Calculated properties

crystal; space group; system; theory; remark; result
tetragonal ordered Mg0.25Cd0.25Hg0.5Se; #121; -; PET-OMat-S (machine-learned potential); -; "polycrystalline shear modulus in the Voigt-Reuss-Hill approximation 15.11 GPa; isotropic Young's modulus in the Voigt–Reuss–Hill (VRH) scheme 40.61 GPa; C11 55.25 GPa; C12 37.88 GPa; C13 37.56 GPa; C33 54.23 GPa"
Si; C2/m; neutral O interstitial, 54-atom cell, from the pure elements; AM05; doubtful: it includes the strain energy of another functional's geometry; formation energy E_f -3.1 eV
tetragonal Nb3Si2; #127; Li dopant on a Si site, with 12.5% lithium; HSE06; -; density of states N(E) averaged over approximately EF ± 0.4 eV 0.356 states/eV per atom
rhombohedral HNiOF; #160; -; LDA+U; -; "calculated largest energy gap near the Fermi level 3.451 eV; calculated HOMO-LUMO gap 3.451 eV"